r²SCAN+rVV10 predicts that SnS-type Janus monolayer Ge2SSe having Ge–S atoms on the top face and Ge–Se atoms on the bottom face (single-domain polarization reversal in a frozen cell, reaction coordinate s = path length in all-atom coordinates) (remark: not checked against measurements) has a polar displacement of the metal atoms along the armchair direction at s = 1.67 Å of -0.42 angstrom, a polar displacement of the metal atoms along the armchair direction at s = 1.95 Å of -0.57 angstrom and a polar displacement of the metal atoms along the armchair direction at s = 2.15 Å of -0.65 angstrom.